First-principles data

RbRhTe2 (P-3m1) | PET-MAD-S 1.6 (machine-learned potential) | lowest optical phonon at the zone centre (negative if imaginary): 69.74 cm⁻¹ | mean lattice thermal conductivity at 300 K: 4.066 W/(m K) | lattice thermal conductivity across the c axis at 300 K: 5.176 W/(m K) | lattice thermal conductivity along the c axis at 300 K: 1.846 W/(m K) | mean lattice thermal conductivity at 300 K with a single isotope of each element: 4.125 W/(m K)
orthorhombic As3CsHgZn3 (#25) | PET-OMAD-S (machine-learned potential) | lowest optical phonon at the zone centre (negative if imaginary): -42.61 cm⁻¹
orthorhombic B2Fe (#62), under 5 GPa | PBEsol | lowest optical phonon at the zone centre (negative if imaginary): 258.7 cm⁻¹ | mean lattice thermal conductivity at 300 K: 58.70 W/(m K) | mean lattice thermal conductivity at 300 K with a single isotope of each element: 61.35 W/(m K)
CdInGaTe4 (I-4) | PBEsol | lowest optical phonon at the zone centre (negative if imaginary): 46.85 cm⁻¹
trigonal Au2Ca2PSb (#156), under 2 GPa | PBEsol | lowest optical phonon at the zone centre (negative if imaginary): 57.72 cm⁻¹
tetragonal As2Cd (#98), uniaxial strain ε = -1.6% along [001] | HSE06 | lowest optical phonon at the zone centre (negative if imaginary): 52.34 cm⁻¹
Cs2N3Br (P4/mbm) | PET-OMat-S (machine-learned potential) | lowest optical phonon at the zone centre (negative if imaginary): 35.17 cm⁻¹
SrLa2Te2F4 (I4/mmm) | optPBE-vdW | lowest optical phonon at the zone centre (negative if imaginary): 60.41 cm⁻¹
orthorhombic S2SeSr4Te (#47) | HSE06 | lowest optical phonon at the zone centre (negative if imaginary): 54.43 cm⁻¹
trigonal Cd2HgMg3S6 (#156) | PET-OMat-S (machine-learned potential) | lowest optical phonon at the zone centre (negative if imaginary): 26.11 cm⁻¹
KGaSe2 (I4/mcm), on the lattice of KGaPo2 | r2SCAN | lowest optical phonon at the zone centre (negative if imaginary): -45.68 cm⁻¹
hexagonal InN (#187) | r2SCAN | lowest optical phonon at the zone centre (negative if imaginary): 196.2 cm⁻¹